Pt(100) [Fm$\bar{3}$m] on top of FeAs$_{2}$(101) [Pnnm] by r2SCAN+rVV10 with HSE06 band edges (remark: this method failed a lab check: a barrier's change between two metals on one substrate) => electron barrier 0.80 eV, hole barrier 0.52 eV
Fm-3m NiSi2(111) on I4/mcm AgAuF4(112) by r2SCAN+rVV10 with HSE06 band edges (remark: this method failed a lab check: a barrier's change between two metals on one substrate) => electron barrier 1.17 eV, hole barrier 1.13 eV
Mo0.5W0.5Se2 on MoSe2 by HSE06 with r2SCAN's spin-orbit shift => calculated lower sheet's gap 1.795 eV, calculated upper sheet's gap 1.759 eV
amorphous Sc$_{0.7}$Si$_{0.3}$O$_{1.65}$/4H-SiC heterojunction by dielectric-dependent PBE0 (remark: a learned potential made the glass) => calculated insulator gap 6.839 eV